Calculated properties

AgPu2Rb3Se6 (C2/m, #12) by r²SCAN+rVV10 => ΔHf -1.4 eV atom⁻¹